First-principles data

compound; system; theory; remark; mean number of cations bound to N; average bond length around nitrogen [Å]; mean QTAIM charge of N [e]; mean number of cations bound to F; average bond length around fluorine [Å]; mean QTAIM charge of F [e]
isolated slab with 6 metal-atom layers built from bulk P21/c HfO2 in the (001) orientation; 2×1 cell, bare, doped with 1 N for O and 1 F for O per 53 Å² cell, dopants in the second cation layer; r²SCAN+rVV10; not checked against measurements; 4; 2.120; -1.68; 3; 2.240; -0.80